formula; symmetry; case; functional; remark; result
formation of NH3 and AlCl2(OH)(H2O) from H2O and AlCl2(NH2)(H2O) in aqueous solution; -; undissociated species, c = 1 mol/L, pure H2O as implicit solvent only; LC-ωPBE-D3(BJ)/SMD//B3LYP-D4; checked against only a few measurements; Gibbs energy of reaction at 25 °C 38.7 kJ/mol
EtCp adsorbed on Ni/Si-terminated NiSi(111) precovered with 1.9 (EtCp) per nm²; -; 1.54 nm² cell; RPBE//rev-vdW-DF2; the same calculation in rev-vdW-DF2 missed its lab check on clean surfaces; formation energy (against CH4(g) and H2(g)) 7.65 eV
the gas-phase ligand exchange RhF6 + SiH3N(CH3)2 → Rh(N(CH3)2)F5 + SiH3F; -; -; transition-state theory with Eckart tunneling on ωB97M-V//ωB97X-D3(BJ); "not checked against measurements; in ωB97M-V at 300 °C it's limited by collisions, so only an upper bound; needs a change of spin, so may be far slower; overstated, as the saddle lies below the reactants; a path in another spin may be far faster"; "log10 of the reaction probability per collision (100 °C, quartet path, high-pressure limit) 0.0; log10 of the reaction probability per collision (200 °C, quartet path, high-pressure limit) 0.0; log10 of the reaction probability per collision (300 °C, quartet path, high-pressure limit) 0.0; log10 of the reaction probability per collision (400 °C, quartet path, high-pressure limit) 0.0"
CdTe; F-43m; in biaxial tension in (110), equal strains in the plane, free along its normal; GGA-PBEsol; "not checked against measurements; in r2SCAN an instability sets in before the peak"; "ideal biaxial strength (first peak of the true stress) 6.70 GPa; engineering biaxial strain at the peak stress 16 %"